| Formula | Case | Theory | Remark | Enthalpy at 298 K relative to the separated reactants [kJ/mol] |
|---|---|---|---|---|
| intermediate formed when MoO₂I₂ undergoes gas-phase ligand exchange with BH₃ to yield MoH(O)₂I and BH₂I | singlet, with both the old and the new bonds | ωB97M-V//ωB97X-D3(BJ) | not checked against measurements | -51.8 |
| reactant complex of the gas-phase oxidative addition Ir(acac)(CO) + HI → IrH(acac)I(CO) | singlet; acac: acetylacetonate | ωB97M-V//ωB97X-D3(BJ) | not checked against measurements | -121.0 |
| the reactant complex of the gas-phase abstraction MoI4 + SiH3 → MoI3 + SiH3I | quartet | PBE0-D3(BJ)//ωB97X-D3(BJ) | not checked against measurements | -84.9 |
| the reactant complex of the gas-phase reaction Si(OCH3)3(CH2CH2CH3) + cyclo[OSiH2OSiH2] → Si(OCH3)2(CH2CH2CH3)(OSiH2OSiH2OCH3) | singlet; second reactant: a molecular model of a siloxane ring of two Si; surface modeled: silica | ωB97M-V//ωB97X-D3(BJ) | not checked against measurements | -36.1 |
| intermediate of the gas-phase abstraction MoO2I2 + CH3 → MoO2I + CH3I | doublet, with both the old and the new bonds | PW6B95-D3(BJ)//ωB97X-D3(BJ) | not checked against measurements | -43.2 |
| intermediate formed when Ga(CH₃)₃ undergoes gas-phase ligand exchange with AlH₃ to yield GaH(CH₃)₂ and AlH₂(CH₃) | singlet, with both the old and the new bonds | PW6B95-D3(BJ)//ωB97X-D3(BJ) | not checked against measurements | -103.8 |
| reactant complex of the gas-phase ligand exchange ScCp3 + AlH3 → ScHCp2 + AlH2Cp | singlet | r²SCAN-D4//ωB97X-D3(BJ) | not checked against measurements | -72.1 |
| the product complex of the gas-phase silylation ScCp2Cl + SiH4 → Sc(SiH3)Cp2 + HCl | singlet | ωB97M-V//ωB97X-D3(BJ) | not checked against measurements | 158.1 |
| reactant complex of the gas-phase abstraction Al(CH3CH(CH3)O)(CH3)2 + CH3 → Al(CH3CH(CH2)O)(CH3)2 + CH4 | doublet | PW6B95-D3(BJ)//ωB97X-D3(BJ) | not checked against measurements | -28.0 |
| product complex of the gas-phase protolysis Mo(CH2CHCH2)Cp(CO)2 + N2H4 → Mo(CH2CHCH2)(NH2NH)(CO)2 + CpH | singlet | ωB97M-V//ωB97X-D3(BJ) | not checked against measurements | 104.5 |
| intermediate formed when WOF₄ undergoes gas-phase ligand exchange with Al(CH₃)₃ to yield WO(CH₃)F₃ and Al(CH₃)₂F | singlet, with both the old and the new bonds | r²SCAN-D4//ωB97X-D3(BJ) (ωB97X-V for some structures) | not checked against measurements | -73.9 |
| intermediate in the homogeneous gas-phase conversion of RhCl(PF₃)₂ and N₂H₄ into Rh(NH₂NH)(PF₃)₂ and HCl via protolysis | singlet, whose only reacting bonds are the old H-N and the new Rh-N | PBE0-D3(BJ)//ωB97X-D3(BJ) | not checked against measurements | -64.0 |
| the reactant complex of the gas-phase ligand exchange SnCl2 + Al(CH3)3 → Sn(CH3)Cl + Al(CH3)2Cl | singlet | PW6B95-D3(BJ)//ωB97X-D3(BJ) | not checked against measurements | -18.3 |
| product complex of the gas-phase reaction Ru(C2H5)Cp(CO)2 + SiCl(OSiH3)3 → RuCpCl(CO)2 + Si(OSiH3)3(CH2CH3) | singlet; second reactant: a molecular model of a chloride; surface modeled: silica | r²SCAN-D4//ωB97X-D3(BJ) | not checked against measurements | -20.6 |
| intermediate formed when Ta(CH₃)₃Cl₂ undergoes gas-phase ligand exchange with BH₃ to yield TaH(CH₃)₃Cl and BH₂Cl | singlet, with both the old and the new bonds | PW6B95-D3(BJ)//ωB97X-D3(BJ) | not checked against measurements | -87.2 |
| reactant complex of the gas-phase ligand exchange WH2Cp2 + AlCl3 → WH2CpCl + AlCpCl2 | singlet | ωB97M-V//ωB97X-D3(BJ) | not checked against measurements | -153.8 |